Calculated properties

With PET-OMAD-S (machine-learned potential), we obtain for trigonal GaIn₂N₃ (P3̄m1, no. 164) (+2.25% biaxial strain in the (10-10) plane, other dimensions held) an energy relative to the unstrained cell of 14.37 meV/atom and a mean in-plane stress, positive in tension of 8.270 GPa.

With PBE, we obtain for monoclinic AlIn₅Sb₆ (Cm, no. 8) a lowest optical phonon at the zone centre (negative if imaginary) of 30.79 cm⁻¹.

Calculations on Sr2TaSnO6 (P4/mmm) (at 4.5 GPa) with LAK (remark: doubtful) yield a density of states within about 0.2 eV of the Fermi level of 0.175 states/eV per atom.

With PBE, we obtain for LiFe2ZnAs2 (P4mm) a density of states within about 0.2 eV of the Fermi level of 0.543 states/eV per atom, a shear modulus (Hill average) of 51.20 GPa, a Young's modulus (Hill average) of 130.5 GPa, an elastic constant C11 of 179.7 GPa, an elastic constant C12 of 52.20 GPa and an elastic constant C13 of 56.24 GPa.

With PBE, we obtain for AuIn2Sb2 (P-3m1) a density of 8.636 g/cm³, a mean distance to the nearest neighbour of 3.159 Å, a shortest distance from Au to its first shell of neighbours of 2.855 Å and a longest distance from Au to its first shell of neighbours of 2.860 Å.

With rev-vdW-DF2, we obtain for monoclinic Pt₃S₂Se₄ (C2/m, no. 12) (-2.4% uniaxial strain along [010], other dimensions held) a density of states within about 0.2 eV of the Fermi level of 0.169 states/eV per atom, an energy relative to the unstrained cell of 6.857 meV/atom and a uniaxial stress, positive in tension of -4.490 GPa.

With PBE, we obtain for cubic CoSi (Fm3̄m, no. 225) a density of states within about 0.2 eV of the Fermi level of 0.760 states/eV per atom, a mean Fermi velocity of 4.243 10⁵ m/s and an energy relative to the P213 structure of 708.4 meV/atom.

With PBE, we obtain for orthorhombic SnZnCdO₄ (Pmc2₁, no. 26) (at 8 GPa) an electron effective mass of 0.16 electron masses.

With PBEsol, we obtain for thortveitite (Sc₂Si₂O₇) (+1% biaxial strain in the (001) plane) an electron effective mass of 1.92 electron masses.

With LDA, we obtain for monoclinic NiPdPt₂Si₄ (Pm, no. 6) a density of states within about 0.2 eV of the Fermi level of 0.259 states/eV per atom.

With PBE+D3(BJ), we obtain for Re2S3Se (P3m1) (at 1.5 GPa) a volume of 16.9 Å³ per atom.

In experiments on AlF3 (R-3c), a = 4.92 Å (hexagonal). Calculations on alpha-AlF3 (R-3c) with PBE (remark: doubtful) yield a lattice constant a of 5.050 Å.